First-principles data

- Cu [#225], B_i–S_Cu defect pair, supercell, N_sites = 108: PBEsol on rescaled r²SCAN geometries (remark: not checked against measurements; the lone B has another site of nearly the same energy) binding energy of the lowest-energy configuration found (positive = attractive) 0.523 eV
- Al [#225], substitutional-interstitial Ti-H pair (Ti on the Al site), supercell of 108 sites, pair distance 4.32 Å, 1 shared host neighbour, H with 4 neighbouring Al: PBEsol on rescaled r²SCAN geometries (remark: not checked against measurements; takes r2SCAN's k-mesh correction, which is too large for this functional; may not be converged with the k-mesh) E_bind (> 0 attractive, < 0 repulsive) -0.023 eV